{"formula": "CoPtNi₂Si₄", "sg": "Pm", "case": "-1% [100] uniaxial strain", "xc": "PET-OMat-S (machine-learned potential)", "atomic volume [A^3/atom]": 12.8}
{"formula": "Na₄SrTe₂F₂", "sg": "P4/mmm", "xc": "HSE06@PBE", "calculated bandgap energy [eV]": 1.39}